| compound | symmetry | case | functional | A_iso(¹³C) [MHz] | anisotropic ¹³C HFC A_aniso (A∥ = A_iso + 2A_aniso) [MHz] | local spin population from Voronoi analysis [electrons] | p contribution to the site's PAW-sphere spin magnetisation [electrons] |
|---|---|---|---|---|---|---|---|
| 4H-SiC | P63mc | Cr on Si's site, 4H polytype, charge 0, spin 1, on the quasi-cubic site of Si, about C3v symmetry, nucleus: C with 4 Si at 1.89 to 1.90 Å, 3.11 Å from the atom with the most spin | DFT-HSE06 | -0.55 | 0.90 | -0.006 | -0.004 |